First-principles data

Crystal & Symmetry & System & Theory & Remark & Result \\
\hline
TiAl$_3$ (titanium trialuminide) & I4/mmm & iodine trapped by the aluminum vacancy, most stable Al vacancy site, I with 4 Ti and 8 Al neighbors & RPBE on rescaled r2SCAN geometries & not checked against measurements; the lowest interstitial has a host atom off its site, which may take a high barrier to reach; a lower, broken-up form of the interstitial isn't counted; includes the vacancy's move to another kind of site & interstitial I–vacancy binding energy without zero-point correction (positive = attractive) 5.01 eV; I–vacancy binding energy (relative to interstitial I, positive for attraction, with r2SCAN ZPE correction) 5.01 eV \\
cubic dysprosium sesquioxide & - & Sr replacing Dy, substitutional site 8a, coordination number 6 with O ligands, mean bond length at the site 2.28 Å & r2SCAN with HSE06 band edges + a polaron self-interaction correction & a charge may not be stable; this method missed its lab check on levels & E$_{ZPL}$ (electron capture, initial charge 0) 4.47 eV; relaxation energy for electron capture in charge state 0 1.00 eV; average phonon energy ⟨ħω⟩ for electron trapping at a defect of charge 0 46 meV; Huang–Rhys factor S (lower bound, electron capture, q = 0) 21.8; classical electron capture barrier for charge state 0 3.03 eV; spectral width of the emission at T = 300 K (e⁻ capture, initial q = 0) 0.60 eV \\